Calculated properties

EuRe2O8 (P-3m1), 151Eu Mössbauer resonance / r²SCAN+rVV10 / isomer shift against EuF3 (Eu) -10.3 mm/s / quadrupole coupling (Eu) 13.32 mm/s / field gradient Vzz (Eu) 10.6 ×10²¹ V/m² / field gradient's asymmetry (Eu) 0.00